Computed values

K (110) on top of KO (110)
functional: r2SCAN+rVV10
shortest interatomic distance across the interface: 2.55 Å
interface dipole Δ: 1.74 eV

Fm-3m BaO(100) on I41/amd BaCu2O2(001)
functional: r2SCAN+rVV10 with HSE06 band edges
valence band discontinuity ΔE_v (positive if higher in the film): -1.01 eV
conduction band discontinuity ΔE_c (positive if higher in the film): -0.367 eV

Ru (0001) on top of Al₂O₃ (011̄2) (corundum type)
functional: r2SCAN+rVV10
interface distance d_int: 2.06 Å

C2/c Nb2O5(100) on Pnma GeS(100)
functional: r2SCAN+rVV10 with HSE06 band edges
valence band discontinuity ΔE_v (positive if higher in the film): -3.75 eV
conduction band discontinuity ΔE_c (positive if higher in the film): -1.33 eV